DFT results

At the rMGGAC level, Rb6TeSe5 (P31m) shows an onset of strong absorption (10 per μm) of 3.739 eV, a reflectance at 589 nm of 10.23 %, a refractive index at 589 nm of 1.941, an extinction coefficient at 589 nm of 0.014, a refractive index at 193 nm of 2.325 and an extinction coefficient at 193 nm of 1.060.
At the r²SCANh level, chalcopyrite GaCuS₂ (I-42d, No. 122) shows an onset of strong absorption (10 per μm) of 3.090 eV, a reflectance at 589 nm of 23.69 %, a refractive index at 589 nm of 2.894, an extinction coefficient at 589 nm of 0.084, a refractive index at 193 nm of 3.103 and an extinction coefficient at 193 nm of 1.158. Experiment gives it a refractive index of 2.67 (chalcopyrite).
According to DFT-PBEsol, Cs2LaScCd2S6 (Amm2) (2 + 2 superlattice) has an onset of strong absorption (10 per μm) of 2.770 eV, a reflectance at 589 nm of 21.77 %, a refractive index at 589 nm of 2.749, an extinction coefficient at 589 nm of 0.001, a refractive index at 193 nm of 2.009 and an extinction coefficient at 193 nm of 1.592.
At the GW (G₀W₀@r²SCAN) level, post-perovskite MgGeO₃ shows an onset of strong absorption (10 per μm) of 6.568 eV, a reflectance at 589 nm of 8.303 %, a refractive index at 589 nm of 1.810, an extinction coefficient at 589 nm of 0.000, a refractive index at 193 nm of 2.058 and an extinction coefficient at 193 nm of 0.135. As measured, MgGeO3 (phase not stated) has a refractive index of 1.755 (at 589 nm, middle principal value).
At the DFT-PBEsol level, ScNaS₂ (P3m1, No. 156) shows an onset of strong absorption (10 per μm) of 2.484 eV, a reflectance at 589 nm of 27.35 %, a refractive index at 589 nm of 3.192, an extinction coefficient at 589 nm of 0.001, a refractive index at 193 nm of 1.591 and an extinction coefficient at 193 nm of 1.615.
At the DFT-PBEsol level, rhombohedral NbKO₃ shows an onset of strong absorption (10 per μm) of 3.097 eV, a refractive index at 589 nm of 2.632 and an extinction coefficient at 589 nm of 0.000. In experiments on NbKO3 (Amm2), the refractive index is 2.3.
According to PBEsol0, AgLaO₃ (Ama2, No. 40) has an onset of strong absorption (10 per μm) of 3.729 eV, a reflectance at 589 nm of 16.48 %, a refractive index at 589 nm of 2.366, an extinction coefficient at 589 nm of 0.000, a refractive index at 193 nm of 1.462 and an extinction coefficient at 193 nm of 1.053.
According to DFT-HSE06, chalcopyrite CuBSe2 (I-42d) has an onset of strong absorption (10 per μm) of 3.651 eV, a reflectance at 589 nm of 23.07 %, a refractive index at 589 nm of 2.848, an extinction coefficient at 589 nm of 0.000, a refractive index at 193 nm of 2.104 and an extinction coefficient at 193 nm of 1.838.
At the r²SCANh level, PbSeS (P2/m, No. 10) (superlattice period 1 + 1) shows an onset of strong absorption (10 per μm) of 1.617 eV, a reflectance at 589 nm of 27.37 %, a refractive index at 589 nm of 3.015, an extinction coefficient at 589 nm of 0.695, a refractive index at 193 nm of 1.594 and an extinction coefficient at 193 nm of 1.901.
According to DFT-r2SCAN, zincblende BP has an onset of strong absorption (10 per μm) of 3.761 eV, a reflectance at 589 nm of 26.58 %, a refractive index at 589 nm of 3.128, an extinction coefficient at 589 nm of 0.000, a refractive index at 193 nm of 4.040 and an extinction coefficient at 193 nm of 4.742. Measurements on BP (F-43m) find a refractive index of 3.251 (at 500 nm, 298 K).
According to DFT-HSE06, Ba2CPNIBr (Pm) (2 + 2 superlattice) has an onset of strong absorption (10 per μm) of 3.758 eV, a reflectance at 589 nm of 12.16 %, a refractive index at 589 nm of 2.071, an extinction coefficient at 589 nm of 0.000, a refractive index at 193 nm of 2.117 and an extinction coefficient at 193 nm of 0.804.
At the N12 level, Cu₂GeSSe₂ (Cmc2₁, No. 36) shows an onset of strong absorption (10 per μm) of 1.065 eV, a reflectance at 589 nm of 33.18 %, a refractive index at 589 nm of 3.143, an extinction coefficient at 589 nm of 1.285, a refractive index at 193 nm of 2.244 and an extinction coefficient at 193 nm of 1.653.
At the DFT-r2SCAN level, La₄Se₃S₃ (Pm, No. 6) (superlattice period 1 + 1) shows an onset of strong absorption (10 per μm) of 2.845 eV, a reflectance at 589 nm of 24.16 %, a refractive index at 589 nm of 2.931, an extinction coefficient at 589 nm of 0.069, a refractive index at 193 nm of 2.055 and an extinction coefficient at 193 nm of 1.977.
At the mBJ level, B₂AsP (P-4m2, No. 115) (superlattice period 4 + 4) shows an onset of strong absorption (10 per μm) of 4.029 eV, a reflectance at 589 nm of 25.11 %, a refractive index at 589 nm of 3.009, an extinction coefficient at 589 nm of 0.001, a refractive index at 193 nm of 4.022 and an extinction coefficient at 193 nm of 3.822.
According to DFT-HSE06, SnCu₂MgS₄ (P-42m, No. 111) has an onset of strong absorption (10 per μm) of 2.200 eV, a reflectance at 589 nm of 23.98 %, a refractive index at 589 nm of 2.844, an extinction coefficient at 589 nm of 0.432, a refractive index at 193 nm of 2.478 and an extinction coefficient at 193 nm of 1.325.
According to rev-vdW-DF2, Zr₂TiHfS₂Se₆ (Pm, No. 6) (superlattice period 1 + 1) has an onset of strong absorption (10 per μm) of 1.125 eV, a reflectance at 589 nm of 47.69 %, a refractive index at 589 nm of 2.928, an extinction coefficient at 589 nm of 2.638, a refractive index at 193 nm of 1.602 and an extinction coefficient at 193 nm of 1.793.